Ti-site Na in amorphous TiSi, mean across local environments, one per site by RPBE on r²SCAN geometries (remark: not checked against measurements; a learned potential made the glass; only 1 site gave a value; sites were chosen for an easy hop of the host's atom) → Q − Q_self for the vacancy hop, with Ti as the self-diffusing atom (barrier difference less binding) -0.84 eV
Ti-site Al in amorphous TiSi, mean across local environments, one per site by PBEsol on r²SCAN geometries (remark: not checked against measurements; a learned potential made the glass; some hops end in hardly any well; some hops differ from the host atom's; sites were chosen for an easy hop of the host's atom) → Q − Q_self for the vacancy hop, with Ti as the self-diffusing atom (barrier difference less binding) -0.58 eV